Simulation summary

With r2SCAN on r2SCAN+rVV10 geometries, we obtain for the reaction Si-O + H2O → Si-OH + H-O of one molecule with one Si-O bond in glassy SiO2 (lowest obtained in a survey of bonds of the same type) (remark: barely checked against measurements; a learned potential made the glass; probably about 0.2 eV too low, to judge by coupled cluster on molecules; the attacked bond doesn't fully break) an E(TS) − E(free molecule) − E(empty glass) of 0.55 eV.